DFT results

GaInAsP [Pmm2] by PET-OMAD-S (machine-learned potential) => incompressibility 64 GPa
tungsten diarsenide (WAs2) [C2/m] by DFT (PBEsol) => volume per atom 16.7 A^3/atom